Calculated properties

Calculations on NbSi in Cmcm with r2SCAN meta-GGA yield an absorption of a small sphere in water (400 to 700 nm) of 14 μm²/μm³ and an absorption of a small sphere in water (700 to 1350 nm) of 5.5 μm²/μm³. With r2SCAN meta-GGA, we obtain for ThTcAsN in P4/nmm an absorption of a small sphere in water (400 to 700 nm) of 13 μm²/μm³ and an absorption of a small sphere in water (700 to 1350 nm) of 4.3 μm²/μm³. Calculations on RhIr₂ in Immm with r2SCAN meta-GGA yield an absorption of a small sphere in water (400 to 700 nm) of 6.5 μm²/μm³ and an absorption of a small sphere in water (700 to 1350 nm) of 1.7 μm²/μm³. With r2SCAN meta-GGA, we obtain for Y5Sn3P in P63/mcm an absorption of a small sphere in water (400 to 700 nm) of 15 μm²/μm³ and an absorption of a small sphere in water (700 to 1350 nm) of 5.6 μm²/μm³.